Computed values

Within binary-encounter-Bethe (BEB) theory on G0W0 levels//ωB97X-D3(BJ), gaseous SiH2Et (name: ethyldihydridosilicon) (remark: not checked against measurements) is found to have a total EI cross section (70 eV) of 10.5 Å², a total EI cross section (100 eV) of 9.96 Å², a total EI cross section (200 eV) of 7.55 Å², a total EI cross section (500 eV) of 4.27 Å² and a total EI cross section (1000 eV) of 2.55 Å².

Within binary-encounter-Bethe (BEB) theory on Hartree-Fock orbitals with an ωB97M-V threshold, gaseous La(OH)(OiPr)2 (name: hydroxodiisopropoxolanthanum) (remark: not checked against measurements) is found to have a total EI cross section (70 eV) of 26.8 Å², a total EI cross section (100 eV) of 26.4 Å², a total EI cross section (200 eV) of 21.4 Å², a total EI cross section (500 eV) of 12.8 Å² and a total EI cross section (1000 eV) of 7.77 Å².

gaseous GeBr2I (name: dibromoiodogermyl radical) was studied in binary-encounter-Bethe (BEB) theory on G0W0 levels//ωB97X-D3(BJ) (remark: not checked against measurements), where its total EI cross section (70 eV) equals 17.4 Å², its total EI cross section (100 eV) equals 15.9 Å², its total EI cross section (200 eV) equals 11.6 Å², its total EI cross section (500 eV) equals 6.35 Å² and its total EI cross section (1000 eV) equals 3.74 Å².

gaseous Sb(SMe)3 (name: tris(methanethiolato)antimony) was studied in binary-encounter-Bethe (BEB) theory on Hartree-Fock orbitals with an ωB97M-V threshold (remark: not checked against measurements), where its total EI cross section (70 eV) equals 24.1 Å², its total EI cross section (100 eV) equals 22.7 Å², its total EI cross section (200 eV) equals 17.1 Å², its total EI cross section (500 eV) equals 9.62 Å² and its total EI cross section (1000 eV) equals 5.73 Å².

Within binary-encounter-Bethe (BEB) theory on G0W0 levels//ωB97X-D3(BJ), gaseous SbCl (name: antimony monochloride) (remark: not checked against measurements) is found to have a total EI cross section (70 eV) of 8.47 Å², a total EI cross section (100 eV) of 7.76 Å², a total EI cross section (200 eV) of 5.65 Å², a total EI cross section (500 eV) of 3.10 Å² and a total EI cross section (1000 eV) of 1.82 Å².

Within binary-encounter-Bethe (BEB) theory on Hartree-Fock orbitals with an ωB97M-V threshold, gaseous YPhCl2 (name: dichloro(phenyl)yttrium) (remark: not checked against measurements) is found to have a total EI cross section (70 eV) of 22.6 Å², a total EI cross section (100 eV) of 21.8 Å², a total EI cross section (200 eV) of 17.1 Å², a total EI cross section (500 eV) of 9.92 Å² and a total EI cross section (1000 eV) of 5.99 Å².

gaseous Ir(OMe)2 (name: dimethoxoiridium) was studied in binary-encounter-Bethe (BEB) theory on G0W0 levels//ωB97X-D3(BJ) (remark: not checked against measurements; a ground state's spin is unsure), where its total EI cross section (70 eV) equals 17.2 Å², its total EI cross section (100 eV) equals 16.8 Å², its total EI cross section (200 eV) equals 13.6 Å², its total EI cross section (500 eV) equals 8.16 Å² and its total EI cross section (1000 eV) equals 4.99 Å².

Within binary-encounter-Bethe (BEB) theory on G0W0 levels//ωB97X-D3(BJ), gaseous Ta(SiMe3)Cl4 (name: tetrachloro(trimethylsilyl)tantalum) (remark: not checked against measurements) is found to have a total EI cross section (70 eV) of 31.7 Å², a total EI cross section (100 eV) of 30.2 Å², a total EI cross section (200 eV) of 23.2 Å², a total EI cross section (500 eV) of 13.3 Å² and a total EI cross section (1000 eV) of 7.95 Å².

gaseous OsO3F (name: fluorotrioxoosmium) was studied in binary-encounter-Bethe (BEB) theory on G0W0 levels//ωB97X-D3(BJ) (remark: not checked against measurements), where its total EI cross section (70 eV) equals 9.56 Å², its total EI cross section (100 eV) equals 9.98 Å², its total EI cross section (200 eV) equals 8.84 Å², its total EI cross section (500 eV) equals 5.67 Å² and its total EI cross section (1000 eV) equals 3.57 Å².

gaseous Y(SiH3)3 (name: tris(silyl)yttrium) was studied in binary-encounter-Bethe (BEB) theory on G0W0 levels//ωB97X-D3(BJ) (remark: not checked against measurements), where its total EI cross section (70 eV) equals 20.4 Å², its total EI cross section (100 eV) equals 18.7 Å², its total EI cross section (200 eV) equals 13.5 Å², its total EI cross section (500 eV) equals 7.42 Å² and its total EI cross section (1000 eV) equals 4.37 Å².

gaseous SiCl2(py) (name: dichloro(pyridine)silicon) was studied in binary-encounter-Bethe (BEB) theory on G0W0 levels//ωB97X-D3(BJ) (remark: not checked against measurements), where its total EI cross section (70 eV) equals 23.8 Å², its total EI cross section (100 eV) equals 22.8 Å², its total EI cross section (200 eV) equals 17.6 Å², its total EI cross section (500 eV) equals 10.1 Å² and its total EI cross section (1000 eV) equals 6.08 Å².